First-principles data

| Crystal | Symmetry | Case | Theory | Remark | Result | experiment |
|---|---|---|---|---|---|---|
| Li$_{16}$Nb$_{2}$N$_{8}$O | R-3 | -0.8% biaxial strain parallel to (0001) | DFT (PBE) | - | lattice strain perpendicular to the (0001) planes 0.686 % | - |
| CaYPS | P4/mmm | -2.4% biaxial strain parallel to (100) | TPSS | - | calculated VBM–CBM gap 0.00 eV | - |
| ZrVN2 | P-3m1 | - | SevenNet-l3i5 (machine-learned potential) | - | minimum optical phonon frequency ω$_{min}$ at the Γ point (imaginary modes negative) 132.8 cm^-1 | - |
| YAlN2 | R-3m | - | DFT (PBEsol) | - | bulk modulus 198 GPa | - |
| B11 TiCu | - | pressurized to 8 GPa | SCAN | - | density of states within about 0.2 eV of the Fermi energy 0.544 states/eV per atom; average electron speed at the Fermi level 4.039 10⁵ m/s | - |
| TiO2 | P6222 | +1% biaxial strain in the (10-10) plane | DFT (PBE) | doubtful | conduction-band effective mass 1.19 m0 | unstrained TiO2 (anatase, I41/amd): electron mass 1 m_e (single crystal) |
| SiO$_{2}$ | C2 | - | DFT (PBEsol) | - | shortest interatomic distance involving Si 1.611 Å | - |
| CuAu-ordered Ga$_{2}$AsSb | - | - | HSE06 hybrid DFT | - | calculated VBM–CBM gap 0.47 eV | GaAs0.5Sb0.5 (alloy, F-43m): band gap 0.81 eV |
| Cd$_{2}$SSe | P3m1 | - | DFT (PBE) | - | volume 27.7 Å³ per atom | - |
| HAlO$_{2}$ | - | 2D form, in-plane uniaxial ε = -1.2%, ⊥ shortest lattice translation | DFT (PBE) | - | electron affinity 1.45 eV | - |
| BaSmMn4O7 | P1 | - | PBE+U | - | lattice parameter a 6.463 Å; lattice constant b 6.485 Å; unit cell dimension c 6.492 Å | - |
| RuSi2 | Fm-3m | - | DFT-LDA | without LO-TO splitting | maximum zone-center phonon frequency (no LO-TO splitting) 270 cm^-1 | - |
| Hg₂SbBr | R3m | lattice fixed to that of Hg₂AsBr | PBE+D3(BJ) | - | density of states within about 0.2 eV of the Fermi energy 0.172 states/eV per atom; average electron speed at the Fermi level 5.343 10⁵ m/s | - |
| W$_{2}$MoReS$_{8}$ | P3m1 | -0.8% biaxial strain parallel to (11-20) | optB88-vdW | - | density of states within about 0.4 eV of the Fermi energy 0.247 states/eV per atom | - |
| CoCu | C2/m | - | DFT (PBEsol) | - | density of states within about 0.2 eV of the Fermi energy 0.827 states/eV per atom; average electron speed at the Fermi level 3.082 10⁵ m/s; spin polarization around the Fermi energy -59.36 %; highest spin magnetic moment among all atomic sites 1.540 μB | - |
| TaSiC$_{2}$ | P3m1 | - | SevenNet-0 (machine-learned potential) | - | minimum optical phonon frequency ω$_{min}$ at the Γ point (imaginary modes negative) 45.36 cm^-1 | - |
| Ti2N2FBr | - | sheet, +1.5% biaxial strain in its plane | HSE06 hybrid DFT | doubtful | valence band maximum below the vacuum level 7.23 eV | - |
| PbGe | F-43m | - | DFT (PBE) | - | volume 33.4 Å³ per atom | - |
| MgCdTe$_{2}$ | P-4m2 | - | DFT (PBEsol) | without LO-TO splitting | maximum zone-center phonon frequency (no LO-TO splitting) 255 cm^-1 | - |
| Pt2ZnSn | F-43m | at 12 GPa | rev-vdW-DF2 | - | volume 16.0 Å³ per atom | - |
| CuPdNiSn | F-43m | in the unit cell of CuPdNiGa | DFT (PBE) | - | average nearest-neighbor distance 2.572 Å; avg. NN distance at the Sn site (8 neighbors) 2.572 Å | - |
| HfVN2 | P-6m2 | - | DFT (PBEsol) | - | minimum optical phonon frequency ω$_{min}$ at the Γ point (imaginary modes negative) 157.9 cm^-1 | - |
| ZrTa$_{4}$C$_{5}$ | R-3m | +1.5% biaxial strain parallel to (0001) | DFT (PBEsol) | - | volume 11.5 Å³ per atom | - |
| YScGaN$_{3}$ | Imm2 | - | SCAN | - | calculated minimum vertical band gap 2.074 eV | - |